Within LDA + Kubo-Greenwood on PBEsol geometries, randomly placed interstitial O atoms in W (Im-3m) (6.0 per 100 lattice sites, atoms at rest, averaged over directions) (remark: not checked against measurements; spin-orbit coupling, which is left out, would probably raise it) is found to have a residual electrical resistivity of 46.8 uOhm cm and a specific residual resistivity of the defects ρ0/c of 7.8 μΩ cm per % of sites.